DFT results

crystal & system & method & remark & result \\
\hline
SiCl4 adsorbed on hydroxylated α-Al2O3(0001), with 15.3 bridging OH per nm² & coverage 0.73 per nm², intact & RPA+rSE@PBEsol//r2SCAN+rVV10 & not checked against measurements & E$_{ads}$ (negative for stable adsorption) -0.41 eV \\
EtNH2 adsorbed on amorphous HfO2 with 6.7 OH per nm² & adsorbed without dissociation, 0.84/nm² & r2SCAN+rVV10 & not checked against measurements; one small patch, and a learned potential made the glass & E$_{ads}$ (negative for stable adsorption) -1.35 eV \\
Hf(NMe2)4 adsorbed on fluorinated rutile TiO2(110), with 5.2 terminal F and 5.2 bridging F per nm² & coverage 0.87 per nm², intact & HSE06-D3//r2SCAN+rVV10 & not checked against measurements; the program warned about an electronic state; the gap nearly closes, so it's sensitive to the cell and method; depends on the slab's thickness; the surface is metastable, as it has a lower form; at best metastable, as a reacted form is lower in r2SCAN+rVV10 & E$_{ads}$ (negative for stable adsorption) -2.17 eV \\
SiI3CH3 adsorbed on Si-terminated C54-TiSi2(111) & - & r2SCAN+rVV10//rev-vdW-DF2 & the same calculation in rev-vdW-DF2 missed its lab check & adsorption energy (negative values indicate binding) -0.66 eV; energy of formation from CH$_4$(g), SiH$_4$(g), HI(g) and H$_2$(g) -2.70 eV \\
SiH$_4$ on Ni-terminated δ-Ni$_2$Si(100), indexed with b < a < c & - & r2SCAN+rVV10//rev-vdW-DF2 & the same calculation in rev-vdW-DF2 missed its lab check & adsorption energy (negative values indicate binding) -2.01 eV \\
HCHO on the bare p(2×2)-reconstructed Si(100) surface with buckled dimers & adsorbed without dissociation, 0.85/nm² & HSE06-D3//r2SCAN+rVV10 & the same calculation in r2SCAN+rVV10 missed its lab check & E$_{ads}$ (negative for stable adsorption) -2.58 eV \\
SiH$_2$Cl$_2$ on bare alpha-MoO$_3$(010) & adsorbed without dissociation, 0.77/nm² & r2SCAN+rVV10 & not checked against measurements; at best metastable, as a reacted form is lower in r2SCAN+rVV10 & E$_{ads}$ (negative for stable adsorption) -0.31 eV \\
EtSH adsorbed on α-cristobalite SiO2(101) with 4.9 single silanols per nm² & coverage 0.61 per nm², intact & CCSD(T)-corrected RPA+rSE//r2SCAN+rVV10 & this method missed its lab check & E$_{ads}$ (negative for stable adsorption) -0.55 eV \\